Formula & Space group & Theory & E_form [eV/atom] & expt. \\
\hline
Li3Ni4TiO8 & C2/m & r2SCAN meta-GGA & -1.88 & - \\
Rb₂K₄O₃ & P-3m1 & r2SCAN meta-GGA & -1.13 & - \\
MnIrP & Pnma & r2SCAN meta-GGA & -0.61 & - \\
Na₂CaZrF₈ & I-4 & PBE0 & -3.65 & - \\
Na(NH₃)NH₂ & Pmn2₁ & r2SCAN meta-GGA & -0.37 & - \\
HfTa2Ru2B2 & Cmmm & r2SCAN meta-GGA & -0.75 & - \\
ZrMnIr₂ & Fm-3m & r2SCAN meta-GGA & -0.74 & - \\
RbRuO₄ & Pnma & r2SCAN meta-GGA & -1.22 & - \\
SrNbF₇ & P2₁/m & r2SCAN meta-GGA & -3.73 & - \\
Cu3FeO4 & P21/m & r2SCAN meta-GGA & -0.93 & - \\
AgPb₂BS₄ & Amm2 & r²SCAN+rVV10 & -0.43 & - \\
CsLaI₃ & P6₃/mmc & r²SCAN+rVV10 & -1.67 & - \\
Ti3AlB2 & Pmmm & r2SCAN meta-GGA & -0.70 & - \\
Ta₅W₂Os₂Cu & R-3m & DFT (PBE) & -0.20 & - \\
KNa₂BO₃ & Pmmn & r2SCAN meta-GGA & -2.15 & - \\
Ni₃Be₂Bi & P4/nmm & r²SCAN+rVV10 & -0.27 & - \\
LaGdO₃ (lanthanum gadolinium oxide) & P3m1 & r2SCAN meta-GGA & -3.67 & - \\
Na4Zr5S11 & P2/m & DFT (PBEsol) & -1.52 & - \\
BaCu & P63/mmc & r²SCAN+rVV10 & -0.02 & - \\
Ta2H & R3 & r2SCAN meta-GGA & -0.13 & Ta2H (phase not stated): formation enthalpy = -32.6 kJ/mol (single crystal, 298 K) \\
MgBeB₂C & Pnma & DFT (PBE) & -0.04 & - \\
elpasolite Cs₂NaBiF₆ & - & r²SCAN+rVV10 & -2.91 & - \\
Ni₂CoSn & Cmcm & DFT (PBEsol) & -0.10 & - \\
antiperovskite Lu₃InN & Pm-3m & r²SCAN+rVV10 & -1.19 & - \\
CoNiGe & P6₃/mmc & r2SCAN meta-GGA & -0.13 & - \\
Rb₂PdI₆ (rubidium hexaiodopalladate(IV)) & Fm-3m & r²SCAN+rVV10 & -0.88 & - \\
CuMnOF₂ & P-1 & r²SCAN+rVV10 & -1.97 & - \\
LaAgAs₂ & Imm2 & r²SCAN+rVV10 & -0.96 & - \\
SBr₄Cl₂ & P1 & r²SCAN+rVV10 & -0.11 & - \\
Sc₃Ge & Pm-3m & DFT (PBE) & -0.40 & - \\
LuMn₂Si₂C & P4/mmm & r2SCAN meta-GGA & -0.42 & - \\
BaAgSeF & P4/nmm & r²SCAN+rVV10 & -2.30 & - \\